DFT results

[r2SCAN meta-GGA] hexagonal Ba₃Ni(CN)₃ [P6₃/m]: atomic volume = 21.2 Å³ per atom
[r2SCAN meta-GGA] hexagonal Zr₅Ga₃S [P6₃/mcm]: atomic volume = 19.3 Å³ per atom
[r²SCAN+rVV10] monoclinic C₁₃H₂₀N₂O₅ [C2/c]: atomic volume = 8.4 Å³ per atom
[r²SCAN+rVV10] rhombohedral Na₃Pu₃SnSe₈ [R3̄m]: atomic volume = 27.4 Å³ per atom